HfSnSiO6 (#3) | DFT (PBE) (remark: doubtful: it includes the strain energy of another functional's geometry) | energy relative to the composition-weighted average of SnSi2O6 and SnHf2O6 in their C222 forms -3.682 meV/atom